First-principles data

With HSE06 on r2SCAN geometries, we obtain for an O atom (bonded to 4 In at 2.11 to 2.35 Å) in amorphous-phase InGaZnO4 (defect-free quenched configuration #8) (remark: such values missed their lab check; a learned potential made the glass) a quadrupole coupling C_Q of ¹⁷O of 2.89 MHz.